Computed values

Formula; Case; Theory; Remark; Result
interstitial H in a stack of orthorhombic Hf0.5Zr0.5O2 between TiN(111) electrodes with 5.6 more O per nm²; N = 6.3×10¹³ cm⁻², 2.2 Å from the electrode's outermost plane at interface 2; LAK; "one site in one model; not checked against measurements"; E_f at the electrode's EF (H2 molecule reference) 0.45 eV
N on O's site in a stack of amorphous Al2O3 between Ru(0001) electrodes; 1.4 Å from the outermost electrode layer at interface 1, site with 2 Al + 1 Ru nearest neighbours, areal density 10.5×10¹³ cm⁻²; LAK; "one site in one model; the defect moves or rebonds away from this site; far spins add noise; not checked against measurements"; formation energy at the Fermi energy of the electrode, using N2 and O2 molecules as chemical potential references 2.65 eV
nitrogen vacancy in an O-rich TiN(111)/a-HfO2/TiN(111) stack (5.2 additional O per nm²); 6-fold Ti-coordinated site in the electrode, 1.1 Å from interface 1, 8.6×10¹³ cm⁻²; r2SCAN; "one site in one model; includes a wider rearrangement of the stack; not checked against measurements"; E_f at the electrode's EF (N2 molecule reference) 3.49 eV
La on Hf's site in a stack of amorphous HfO2 between Ru(0001) electrodes; 2.6 Å from the outermost electrode layer at interface 1, site with 5 O + 3 Ru nearest neighbours, areal density 10.5×10¹³ cm⁻²; LAK; "one site in one model; includes a wider rearrangement of the stack; far spins add noise; not checked against measurements"; formation energy at the electrode Fermi level, referenced to dhcp La and hcp Hf -0.12 eV
N_O in the TiN(001)/a-Al2O3/TiN(001) stack; 2.1 Å from the outermost electrode layer at interface 1, site with 3 Al + 1 Ti nearest neighbours, areal density 8.6×10¹³ cm⁻²; PBEsol; "one site in one model; includes a wider rearrangement of the stack; not checked against measurements"; formation energy at the Fermi energy of the electrode, using N2 and O2 molecules as chemical potential references 2.84 eV
interstitial O in a stack of monoclinic ZrO2(010) between TiN(001) electrodes; 2.1 Å from the electrode's outer plane at interface 2, 9.2×10¹³ per cm²; LAK; "one site in one model; the defect moves or rebonds away from this site; includes a wider rearrangement of the stack; not checked against measurements"; E_f at the electrode's EF (O2 molecule reference) -5.76 eV
N occupying a lattice O site in a metal/oxide/metal stack of monoclinic HfO2(010) with W(110) contacts and a surplus of 5.6 O atoms per nm²; 1.7 Å from the outermost electrode layer at interface 1, site with 2 Hf + 2 W nearest neighbours, areal density 9.4×10¹³ cm⁻²; HSE06; "one site in one model; not checked against measurements"; formation energy at the Fermi energy of the electrode, using N2 and O2 molecules as chemical potential references 2.49 eV
N on O's site in a stack of amorphous SiO2 between Ru(0001) electrodes with 1.1 more O per nm²; in amorphous SiO2, 9.7 Å from the outermost electrode layer at interface 1, site with 2 Si nearest neighbours, areal density 10.5×10¹³ cm⁻²; r2SCAN; "one site in one model; includes a wider rearrangement of the stack; a lone defect's would differ; not checked against measurements"; formation energy at the Fermi energy of the electrode, using N2 and O2 molecules as chemical potential references 4.89 eV
La on Hf's site in a stack of amorphous HfO2 and amorphous SiO2 between TiN(001) electrodes with 1.7 more O per nm²; 11.2 Å from the electrode's outer plane at interface 2 (with the amorphous SiO2) and 0.3 Å from the boundary between the oxides, in the amorphous HfO2, at a site bonded to 6 O, 8.6×10¹³ per cm²; r2SCAN; "one site in one model; includes a wider rearrangement of the stack; not checked against measurements"; formation energy at the electrode Fermi level, referenced to dhcp La and hcp Hf -1.60 eV
N on O's site in a stack of orthorhombic Hf0.5Zr0.5O2 between W(001) electrodes with 6.0 more O per nm²; 1.3 Å from the electrode's outer plane at interface 2, at a site bonded to 1 Hf + 2 W, 7.5×10¹³ per cm²; PBEsol; "one site in one model; not checked against measurements"; formation energy at the Fermi energy of the electrode, using N2 and O2 molecules as chemical potential references 2.67 eV
vacant O site in a stack of non-crystalline Ta2O5 between TiN(001) contacts with 5.2×10¹⁴ more O atoms per cm²; 1.9 Å from the outermost electrode layer at interface 2, site with 1 Ta + 1 Ti nearest neighbours, areal density 8.6×10¹³ cm⁻²; LAK; "one site in one model; only metastable here; not checked against measurements"; "E_f at the electrode's EF (O2 molecule reference) 3.45 eV; energy to scavenge this O into the electrode by exchange with an inner N, which moves towards or into the interface (ΔE < 0 favourable) 3.80 eV; reaction energy for O scavenging from this site by an existing N vacancy in the electrode (negative = exothermic) -1.15 eV; relocation energy of oxygen from this site to the nearest interface (negative if favorable) 0.08 eV"
La in place of Ta in the a-Al2O3 stack between TaN(001) electrodes, with an added 4.8 O/nm²; 0.8 Å from the outermost electrode layer at interface 1, site with 5 N + 1 O nearest neighbours, areal density 8.0×10¹³ cm⁻²; HSE06; "one site in one model; includes a wider rearrangement of the stack; a hybrid's energy for a metal is a doubtful reference; not checked against measurements"; formation energy at the electrode's Fermi level (against double hcp La and bcc Ta) -1.66 eV
O vacancy in amorphous SiO2 stack with Pt(111) electrodes; 1.5 Å from the outermost electrode layer at interface 1, site with 2 Pt + 1 Si nearest neighbours, areal density 9.9×10¹³ cm⁻²; PBEsol; "one site in one model; includes a wider rearrangement of the stack; not checked against measurements"; "E_f at the electrode's EF (O2 molecule reference) 1.82 eV; energy to transfer this site's O into an inner interstitial site of the electrode (negative if energetically favourable) 2.83 eV; relocation energy of oxygen from this site to the nearest interface (negative if favorable) 0.16 eV"
amorphous Al2O3 MIM capacitor with (110)-oriented Mo electrodes, 6.2 added O atoms per nm² and one Mo replaced by La; at interface 1, in the electrode monolayer next to the oxide, with 6 Mo–defect and 3 O–defect bonds, 8.9×10¹³ cm⁻²; LAK; "one site in one model; not checked against measurements"; formation energy at the electrode's Fermi level (against double hcp La and bcc Mo) -0.97 eV
interstitial O in a heterostructure of monoclinic HfO2(001) between TaN(001) electrodes; N = 7.5×10¹³ cm⁻², 1.9 Å from the electrode's outermost plane at interface 1; r2SCAN; "one site in one model; the defect moves or rebonds away from this site; not checked against measurements"; E_f at the electrode's EF (O2 molecule reference) -6.36 eV
vacant O site in a stack of non-crystalline SiO2 between TiN(001) contacts with 1.7×10¹⁴ more O atoms per cm²; in amorphous SiO2, 8.3 Å from the outermost electrode layer at interface 2, site with 2 Si nearest neighbours, areal density 8.6×10¹³ cm⁻²; LAK; "one site in one model; not checked against measurements"; "E_f at the electrode's EF (O2 molecule reference) 6.46 eV; energy to scavenge this O into the electrode by exchange with an inner N, which moves towards or into the interface (ΔE < 0 favourable) 4.27 eV; reaction energy for O scavenging from this site by an existing N vacancy in the electrode (negative = exothermic) 1.94 eV; relocation energy of oxygen from this site to the nearest interface (negative if favorable) 2.13 eV"
an O vacancy in a stack of amorphous SiO2 between W(110) electrodes with 1.8 more O per nm²; 7.5 Å from the electrode's outer plane at interface 1, in the amorphous SiO2, at a site bonded to 2 Si, 8.8×10¹³ per cm²; HSE06; "one site in one model; includes a wider rearrangement of the stack; not checked against measurements"; "E_f at the electrode's EF (O2 molecule reference) 5.56 eV; energy to transfer this site's O into an inner interstitial site of the electrode (negative if energetically favourable) 6.42 eV; relocation energy of oxygen from this site to the nearest interface (negative if favorable) 1.54 eV"
interstitial O in a heterostructure of monoclinic HfO2(001) between TaC(001) electrodes; host: monoclinic HfO2, distance from electrode surface plane: 7.9 Å at interface 1, defects per unit area: 7.5×10¹³ cm⁻²; HSE06; "one site in one model; the defect moves or rebonds away from this site; includes a wider rearrangement of the stack; a lone defect's would differ; only one void was searched; not checked against measurements"; E_f at the electrode's EF (O2 molecule reference) -4.27 eV
interstitial O in a stack with an a-HfO2 dielectric and Pt(111) top and bottom electrodes; N = 9.9×10¹³ cm⁻², 1.9 Å from the electrode's outermost plane at interface 2; LAK; "one site in one model; includes a wider rearrangement of the stack; run without spin; not checked against measurements"; E_f at the electrode's EF (O2 molecule reference) -1.46 eV
interstitial N in a stack of a-Al2O3 between W(110) electrodes, O-enriched by 6.2 per nm²; N = 8.8×10¹³ cm⁻², 1.3 Å from the electrode's outermost plane at interface 1; HSE06; "one site in one model; the defect moves or rebonds away from this site; includes a wider rearrangement of the stack; not checked against measurements"; E_f at the electrode's EF (N2 molecule reference) -1.94 eV
V_O in an Mo(110)/m-HfO2(010)/Mo(110) stack with 5.6 extra O atoms per nm²; interface 1, m-HfO2 side, 6.8 Å from the electrode's surface plane, site bonded to 4 Hf, 9.4×10¹³ /cm²; HSE06; "one site in one model; not checked against measurements"; "E_f at the electrode's EF (O2 molecule reference) 6.47 eV; energy to transfer this site's O into an inner interstitial site of the electrode (negative if energetically favourable) 5.97 eV; relocation energy of oxygen from this site to the nearest interface (negative if favorable) 2.79 eV"